Calculated properties

## HCO adsorbed on Mo(321) with a precoverage of 1.2 C6H6 nm⁻², periodic surface cell of 1.67 square nanometres
rev-vdW-DF2 results
remark: this method missed its lab check on clean surfaces; the clean surface's cell may differ in width
shift in adsorption energy vs. the clean surface (positive if weaker): 0.00 eV

## SiHI2 adsorption on CoSi(100) terminated by both Co and Si, bearing 1.9 preadsorbed ethylcyclopentadienyl ligands per nm², periodic surface cell of 1.56 square nanometres
rev-vdW-DF2 results
remark: this method missed its lab check on clean surfaces; the clean surface's cell may differ in width
shift in adsorption energy vs. the clean surface (positive if weaker): 0.37 eV